DFT results

We ran RPBE//r2SCAN+rVV10 on the etch step (*O)2SiF2 + HF(g) + HF(g) → (*O)SiF3 + *OH + HF(g) (HF breaking the Si-O back bond, with a second HF as the proton's relay) on α-quartz SiO2(0001) with a geminal silanol density of 9.7 × 10^14 OH/cm² (1.44 nm² supercell) (remark: not checked against measurements) and found that its E_ads of both molecules together before reaction (negative if bound) is -0.68 eV, its net reaction energy including product desorption, relative to the separated reactants is 0.39 eV, its overall reaction energy at the most favorable site found, separated reactants to separated products is 0.11 eV and its reaction energy to the adsorbed products, referenced to the separated reactants, excluding desorption is 0.41 eV.